DFT results

Within r2SCAN+rVV10, a 4-atom Re cluster on W(110) (lowest flat-lying form) is found to have a minimum intra-cluster Re-Re bond length of 2.49 angstrom, a closest contact with a surface W atom of 2.50 angstrom, a qB(cluster) of -1.40 e, a Σm_Hirshfeld over the cluster atoms (spin only) of 0.0 μ_B and a cluster adhesion energy referenced to the unrelaxed gas-phase cluster in its supported shape (positive means bound) of 18.23 eV.